Simulation summary

1. Sr6AgIn (space group C2/m), neutral strontium-site vacancy (13-fold site), 32-atom cell: r2SCAN average outward movement of the atoms coordinating the defect site -0.001 Å, largest displacement magnitude among host-lattice atoms 0.571 Å